DFT results

DFT-r2SCAN gives MgZn2O3 [Immm] a ratio of bulk to shear moduli (K/G) of 2.05, a speed of longitudinal sound waves of 7.19 km/s, a transverse sound velocity of 3.91 km/s, a Debye velocity of 4.36 km/s, a Debye characteristic temperature of 611 K and a glass limit of κ_lat of 1.9 W/(m·K).
DFT-r2SCAN predicts that BaIr4B4 [P4_2/n] (remark: metallic, and in good metals electrons carry most of the heat) has a ratio of bulk to shear moduli (K/G) of 2.45, a speed of longitudinal sound waves of 5.09 km/s, a transverse sound velocity of 2.62 km/s, a Debye velocity of 2.93 km/s, a Debye characteristic temperature of 367 K and a glass limit of κ_lat of 1.0 W/(m·K).